MgPtHgSi [P63mc] by PET-OMAD-S (machine-learned potential) → E_form -0.4 eV/atom
Ti4Si2PbGe [Pmmm], 1 + 1 superlattice by r²SCAN (remark: doubtful: the cell's symmetry or starting geometry may have kept it from a lower structure) → average DOS within approximately ±0.4 eV of the Fermi level 0.608 states/eV per atom
monoclinic ZnCd3TeSSe2 [Pm], SL with (m, n) = (2, 2) by GGA-PBEsol (remark: doubtful: the cells may differ in a second way, such as a distortion that only some of them made, so their differences needn't come from the stated change) → mean nearest-neighbour distance 2.522 Å
hexagonal ordered W0.5Mo0.5S2 [P-6m2] by rev-vdW-DF2 → C44 16.20 GPa, Poisson's ratio ν_H in the Hill approximation 0.218